Simulation summary

| compound | case | method | remark | result |
|---|---|---|---|---|
| amorphous In-Ga-Zn oxide (In:Ga:Zn = 1:1:2) | O atom (of a hydroxyl; neighbours Zn at 1.89 Å (which has 4 O), Zn at 1.94 Å (4 O), In at 2.29 Å (6 O); H at 1.002 Å; 1.0 Å from the defect) at interstitial H (charge -1; as a hydroxyl; nearest metals Zn at 2.6 Å, Zn at 2.6 Å, Ga at 2.6 Å, Ga at 2.6 Å and In at 2.9 Å) | LAK on r2SCAN geometries | such values missed their lab check; a learned potential made the glass; metals trap two of the electrons, and in HSE06 such forms are almost never as stable as charge +1; includes a lasting rearrangement of the glass | ¹⁷O QCC (C_Q) -4.60 MHz; EFG asymmetry parameter η 0.40 |
| SiH$_{3}$* → SiH$_{2}$* + H* on Mo(111) | - | rev-vdW-DF2 | this method missed its lab check | reaction barrier measured from the adsorbed reactant 0.26 eV |